Computed values

formula, symmetry, case, functional, remark, result
monoclinic intermetallic La4RhIn, C2/c, -, hybrid DFT (HSE06), -, density of states N(E) averaged over approximately E_F ± 0.4 eV 0.781 states/eV per atom
Hf4ZrSe10, C2/m, "sheet, 2 layers", r²SCAN+D3(BJ), -, average nearest-neighbor distance 2.665 Å; vertical distance between the top and bottom atoms 9.334 Å; avg. interlayer spacing 6.213 Å
Mg5RhCu4, P4/mmm, "neutral Mg vacancy (site 3 of 3), 40-atom cell", DFT (r2SCAN), -, density of states N(E) averaged over approximately E_F ± 0.4 eV 0.316 states/eV per atom
monoclinic ordered Hf0.5Zr0.5WC2, C2/m, "point defect v_{Hf} (q = 0), 32-atom cell, from the pure elements", DFT (PBEsol), doubtful: it relaxed to a cell whose proportions differ from the given one's by over 8%, formation enthalpy 5.0 eV